1. uncoated rutile-phase TiO2(110), ordered monolayer of the thiol C11H24OS (R-SH → RS* + H*, R = 11-hydroxyundecyl, H* on a surface anion), 2.61 molecules per nm², 1 per cell: rev-vdW-DF2 (remark: this kind of calculation missed its lab check; sensitive to the slab's thickness; such changes were mostly too negative) ΔΦ (vacuum level shift, no band bending) -1.36 eV
2. surface reaction H2O_ads → OH_ads + H_ads on Mo(110) with 8.9 × 10¹⁴ cm⁻² of preadsorbed Cl, 1.12 nm² cell: RPBE//rev-vdW-DF2 (remark: not checked against measurements; the layer rearranges into a higher form than its reference, and a lower one may exist) reaction energy at infinite separation of the adsorbed species 0.00 eV